Computed values

Q: What does r2SCAN+rVV10 give for BaSnCl6 (P63/m)?
A: The formation energy is -1.85 eV per atom.

Task: estimate the r2SCAN result for K2Be5H12 (C2).
Answer: formation energy -0.18 eV per atom

Q: What does r2SCAN give for Be2MnNi2 (I4mm)?
A: The formation energy is -0.32 eV per atom.

Q: What does r2SCAN give for La3Sb5Ti (P63/mcm)?
A: The formation energy is -1.17 eV per atom.

Q: What does r2SCAN+rVV10 give for SbSe (P-3m1)?
A: The formation energy is -0.22 eV per atom.

Q: What does r2SCAN give for CoGe2MnTh (I4/mmm)?
A: The formation energy is -0.54 eV per atom.

Task: estimate the r2SCAN+D4 result for (H3O)Cl5 (Pmn21).
Answer: formation energy -0.56 eV per atom

Q: What does r2SCAN give for F6Na2NiSr (P21/c)?
A: The formation energy is -3.07 eV per atom.

Q: What does r2SCAN+rVV10 give for Rb2Se4W (Pnma)?
A: The formation energy is -0.98 eV per atom.

Q: What does r2SCAN+rVV10 give for Hg2MnTe3 (P3m1)?
A: The formation energy is -0.28 eV per atom.

Task: estimate the r2SCAN result for Cs2F6Zr (Pnnm).
Answer: formation energy -3.69 eV per atom

Q: What does r2SCAN give for CdZr2 (I4/mmm)?
A: The formation energy is -0.13 eV per atom.

Task: estimate the PBE result for CaFe3O5 (Cmcm).
Answer: formation energy -1.59 eV per atom

Task: estimate the r2SCAN+rVV10 result for Rb2CrBr2Cl2 (Cmce).
Answer: formation energy -1.81 eV per atom

Task: estimate the vdW-DF3-opt2 result for Ge2SbTe2 (R3m).
Answer: formation energy -0.07 eV per atom

Task: estimate the r2SCAN result for Co3Pt (I4/mmm).
Answer: formation energy -0.07 eV per atom